Calculated properties

When Mo$_6$PtAg (#200) is calculated with WC, the density of states within about 0.2 eV of the Fermi level is 0.822 states/eV per atom.
We ran r2SCAN meta-GGA on SrInN (#129) and found that its density of states within about 0.2 eV of the Fermi level is 0.162 states/eV per atom.
When Ti$_2$Nb$_2$CN$_3$ (#44) is calculated with DFT-LDA, the density of states within about 0.2 eV of the Fermi level is 0.406 states/eV per atom.
We ran optB88-vdW on Pt5AuIn2 (I4/mmm) (remark: doubtful: the average over energy may be far from the value at the Fermi level itself, and can even change the other way) and found that its density of states within about 0.2 eV of the Fermi level is 0.577 states/eV per atom.